Computed values

| formula | space group | system | method | result |
|---|---|---|---|---|
| CaY2Se3 | P-3m1 | - | DFT-r2SCAN | mean Bader charge on calcium atoms 1.47 e; mean Bader charge on yttrium atoms 1.70 e; mean Bader charge on selenium atoms -1.62 e |
| intermetallic CaLa₃Rh₈ | R3m | - | DFT-r2SCAN | intensity reflection coefficient at 450 nm 51 %; intensity reflection coefficient at 550 nm 59 %; intensity reflection coefficient at 633 nm 66 %; intensity reflection coefficient at 650 nm 67 % |
| lanthanum manganese nickel antimonide (La₂MnNi₃Sb₄) | P4̄m2 | - | DFT-r2SCAN | per-atom electron population of the occupied Ni(3d) states 9.0; band center ε_3d − EF of occupied Ni states -1.96 eV; per-atom electron population of the occupied Sb(5s) states 1.6; band center ε_5s − EF of occupied Sb states -10.17 eV; per-atom electron population of the occupied Sb(5p) states 3.6; band center ε_5p − EF of occupied Sb states -3.80 eV |
| Tl3In2GaI6 | C2/m | - | r²SCAN+rVV10 | mean Bader basin volume V_Bader of Tl 33.6 Å3; mean Bader basin volume V_Bader of In 31.7 Å3; mean Bader basin volume V_Bader of Ga 25.7 Å3; mean Bader basin volume V_Bader of I 49.0 Å3 |
| intermetallic Zn₂GaAl₄ | R3̄m | - | DFT-r2SCAN | electric field gradient (EFG) Vzz at zinc nuclei -1.64 ×10²¹ V/m²; asymmetry parameter of the electric field gradient at Zn 0.00; Zn NQCC (absolute value) 4.84 MHz; highest nuclear quadrupole resonance frequency of zinc 1.45 MHz; electric field gradient (EFG) Vzz at gallium nuclei -2.09 ×10²¹ V/m²; asymmetry parameter of the electric field gradient at Ga 0.00 |
| HfZr3Ti | Cmcm | - | DFT-r2SCAN | closest Zr–Ti contact distance 2.74 angstrom; closest Hf–Ti contact distance 2.93 angstrom; shortest Zr–Zr distance 3.06 angstrom |
| Y5AsSe4 | Immm | - | DFT-r2SCAN | reflectance dip wavelength 510 nm; reflectivity at the dip 9 % |
| magnesium indium sulfide (MgIn₂S₄) | I4̄2m | - | DFT-r2SCAN | r2SCAN Eg w/o SOC 2.23 eV |
| rubidium thallium uranium bromide (RbTl₂UBr₆) | R3 | - | r²SCAN+U | average volume per atom 42 Å³ per atom |
| lanthanum rhodium arsenide (La₃Rh₇As₄) | C2/m | - | DFT-r2SCAN | absorption cross section per unit volume of a small sphere in water from 400 to 700 nm 15 μm²/μm³; absorption cross section per unit volume of a small sphere in water from 700 to 1350 nm 4.8 μm²/μm³ |
| BiNF₃ | C2/c | - | DFT-r2SCAN | E_f -2.0 eV per atom |
| cesium scandium neptunium selenide (Cs₄Sc₃NpSe₈) | R3̄m | - | r²SCAN+rVV10 | average volume per atom 30 Å³ per atom |
| Ge2O3(SO4) | Pmn21 | - | r²SCAN+rVV10 | C44 5.8 GPa; C55 28.7 GPa; C66 9.3 GPa |
| intermetallic Ti₂Rh₉Zn | P4/mmm | - | DFT-r2SCAN | electric field gradient (EFG) Vzz at titanium nuclei -0.27 ×10²¹ V/m²; asymmetry parameter of the electric field gradient at Ti 0.00; Ti NQCC (absolute value) 1.61 MHz; highest nuclear quadrupole resonance frequency of titanium 0.345 MHz; electric field gradient (EFG) Vzz at zinc nuclei 0.93 ×10²¹ V/m²; asymmetry parameter of the electric field gradient at Zn 0.00 |
| rubidium lithium strontium bromide (Rb₂LiSrBr₅) | Cmc2₁ | - | DFT-HSE06 | calculated bandgap energy 5.5 eV |
| vanadium tin antimonide (VSnSb) | Fddd | Mössbauer hyperfine parameters of 119Sn | DFT-r2SCAN | isomeric shift of Sn referred to CaSnO₃ or SnO₂ 2.15 mm/s; nuclear quadrupole splitting of Sn 1.78 mm/s; electric field gradient (EFG) Vzz at tin nuclei -21.2 ×10²¹ V/m²; asymmetry parameter of the electric field gradient at Sn 0.23 |
| potassium silver chloride (KAgCl₂) | Cmcm | - | DFT-HSE06 | calculated Eg^dir 3.79 eV; bandgap calculated with spin–orbit coupling (SOC) 3.59 eV |
| intermetallic HfWMn₄ | F4̄3m | - | DFT-r2SCAN | bandgap calculated with spin–orbit coupling (SOC) 0.00 eV |
| ErO(OH) | P2₁/m | - | r²SCAN shifted to the HSE06 gap | static refractive index n(0) 1.83; clamped-ion dielectric permittivity ε(∞) 3.34; refractive index at 589 nm 1.85; Δn (long-wavelength limit) 0.048; 589 nm birefringence 0.049; Abbe number (νd) 54 |
| palladium aluminum germanide (Pd₇AlGe₂) | I4/mmm | - | DFT-r2SCAN | lightness in the CIE L*a*b* color space 82; CIE 1976 a* coordinate 0.00; CIE b* 6; C* (CIELAB color) 6 |
| indium protactinium tin telluride (In₃PaSn₂Te₆) | C2/m | - | r²SCAN+rVV10 | mean Bader basin volume V_Bader of In 29.1 Å3; mean Bader basin volume V_Bader of Pa 22.9 Å3; mean Bader basin volume V_Bader of Sn 26.1 Å3; mean Bader basin volume V_Bader of Te 40.1 Å3 |
| rubidium yttrium oxide (RbYO₂) | R3̄m | - | DFT-r2SCAN | K/μ 1.69; longitudinal speed of sound 5.60 km s⁻¹; vt 3.22 km s⁻¹; mean acoustic wave velocity 3.58 km s⁻¹; Debye temp. 413 K; minimum lattice contribution to the thermal conductivity 1.0 W/(m K) |
| tantalum nickel boride (TaNiB₂) | Pnma | - | DFT-r2SCAN | C44 238 GPa; C55 168 GPa; C66 217 GPa |
| Cu6Au2Ge | P2/m | - | DFT-r2SCAN | mean Bader charge on copper atoms 0.15 e; mean Bader charge on gold atoms -0.41 e; mean Bader charge on germanium atoms -0.06 e |